DFT results

hexagonal La₂O₃, O vacancy defect complexed with Al substituting for La (Vac_O–Al_La), charge -1, spin 1/2, on the O site with 4 La at a mean 2.39 Å, about Cs symmetry, nucleus: Al with 3 O at 1.84 to 1.86 Å, part of the defect, 3.93 Å from the atom with the most spin; HSE06 (remark: the isotropic part lacks core polarization); smallest-magnitude principal component of A(²⁷Al): 3.51 MHz; principal ²⁷Al hyperfine coupling of second-largest magnitude: 4.27 MHz; ²⁷Al principal hyperfine constant A_ii (largest in magnitude): 6.14 MHz
Ge dangling bond (backed by three Si) with N in place of the Ge near the interface of SiO2 on relaxed Si0.75Ge0.25(001), 0.6 Å into the Si0.75Ge0.25 from interface 2; HISS (remark: one site in one model; not checked against measurements); passivation reaction energy (negative if exothermic) exchanging atoms with N2 molecules and Ge (Fermi level at mid-gap of Si0.75Ge0.25): -1.26 eV